Formula; Symmetry; System; Functional; Remark; Highest-frequency Γ mode without LO–TO splitting [cm-1]
TiCo5; Cmmm; -; PET-OMat-S (machine-learned potential); without LO-TO splitting; 265
Hg3SSeTe; Cm; -; Stillinger-Weber (force field); without LO-TO splitting; 332
TaCr2Mn; F-43m; -; AM05; without LO-TO splitting; 285
AgIr7; P4/mmm; (110) plane strained biaxially by -1.5%, remaining dimensions unchanged; DFT-r2SCAN; without LO-TO splitting; 219
AtCl3; Cmc21; +3.6% shear strain between [100] and [001]; PET-MAD-S 1.6+D3(BJ) (machine-learned potential); "doubtful: it relaxed to a cell whose proportions differ from the given one's by over 8%; without LO-TO splitting"; 304
InAl3AsSb3; Cm; -; DFT-PBEsol; without LO-TO splitting; 343
Y6CoO12; R-3; -; DFT-PBEsol; without LO-TO splitting; 596
In5PSb4; R3m; -3% biaxial strain in the (0001) plane; DFT-r2SCAN; without LO-TO splitting; 304
In3AlN4; Pm; -; DFT-PBEsol; without LO-TO splitting; 660
HfSeH2; R3m; -; DFT-r2SCAN; without LO-TO splitting; 1396
FePtNi; I4mm; -; MACE-MPA-0 (machine-learned potential); without LO-TO splitting; 246
Ag3Ga; Pm-3m; (111) biaxial strain, ε = -1.6%; DFT-PBEsol; without LO-TO splitting; 188